Calculated properties

monoclinic ZrO2, Sr_Zr–C_O center, charge -1, spin 1/2, on the O site with 3 Zr at a mean 2.09 Å, about C1 symmetry, nucleus: Zr with 6 O at 2.04 to 2.32 Å and 1 C at 2.27 Å, 2.27 Å from the atom with the most spin; r2SCAN on HSE06 geometries (remark: the isotropic part lacks core polarization; in a test radical the isotropic part was over 25% off the all-electron value); ⁹¹Zr anisotropic hyperfine coupling constant b (A∥ = a + 2b) -1.15 MHz
ZrSiO4 (I41/amd), Al on Si's site next to Y on Zr's site, charge -1, spin 1/2, about Cs symmetry, nucleus: Zr with 8 O at 2.11 to 2.28 Å, 2.28 Å from the atom with the most spin; HSE06 (remark: the isotropic part lacks core polarization); ⁹¹Zr anisotropic hyperfine coupling constant b (A∥ = a + 2b) 0.40 MHz